compound, case, method, remark, passivation reaction energy (negative if exothermic) exchanging atoms with orthorhombic S8 and H2 molecules (Fermi level at mid-gap of Si) [eV], "energy of the passivation reaction consuming H2S and liberating 1/2 H2, for a Fermi level in the middle of the Si gap (negative values exothermic) [eV]"
"SH added to a Si dangling bond backed by two N and one O, near the interface between Si2N2O and the (001) face of Si", "a-Si2N2O side of interface 2, d = 3.4 Å", r²SCAN, "one site in one model; the site was built around H, so may be tight; a lower structure may be missing; its depth differs with its charge; not checked against measurements", 0.97, 1.25
a Si dangling bond (backed by three Si) with added SH near the interface of Al2O3 on Si(001), "0.9 Å into the Si from interface 1, the upper (001) face of Si against Al2O3", r²SCAN, "one site in one model; the site was built around H, so may be tight; a lower structure may be missing; the passivant also bonds to other atoms; not checked against measurements", -0.33, -0.05